Computed values

[WC] Hf2C (R-3m), (11-20) surface, 4.9 Å film (remark: doubtful: the average over energy may be far from the value at the Fermi level itself, and can even change the other way): D(E) averaged from about 0.2 eV below to about 0.2 eV above E_F = 0.843 states/eV per atom
[r2SCAN+D3(BJ)] stibnite (Sb₂S₃), Zn_Sb defect (5-fold site), 1 in 16: unit cell dimension a = 11.51 Å, lattice constant b = 3.786 Å, unit cell dimension c = 11.15 Å, mean dopant-site bond length (CN = 5) = 2.504 Å, lattice volume change on a per-atom basis = -1.264 %
[DFT (LDA)] RhPtSi (F-43m), V_Si× defect, 48-atom cell, from the pure elements: E_form = 5.11 eV
[DFT-r2SCAN] Cu₃InSe₄ (100) surface (I-42m), 11.2 Å film: surface energy per unit area = 0.75 J m⁻²
[DFT-PBEsol] FeNb₂O₆ (010) surface (C2/m), 5.6 Å film: E_vac − E_CBM = 3.63 eV
[DFT-PBEsol] Pd₂Ge (P31m), Bi_Ge defect (site 1 of 2), 1 in 9 (remark: doubtful: it relaxed to a cell whose proportions differ from the given one's by over 8%): D(E) averaged from about 0.4 eV below to about 0.4 eV above E_F = 0.233 states/eV per atom
[DFT-HSE06] BaSr₂S₃ (P-3m1), Ba_Sr× defect, 24-atom cell: calculated maximum bandgap in the neighbourhood of the Fermi energy = 3.198 eV, calculated ε(lowest unoccupied) − ε(highest occupied) = 3.198 eV
[DFT-PBEsol] NiAs-type SnCu (P6₃/mmc), Ga_Cu defect, 1 in 16 (remark: doubtful): D(E) averaged from about 0.4 eV below to about 0.4 eV above E_F = 0.326 states/eV per atom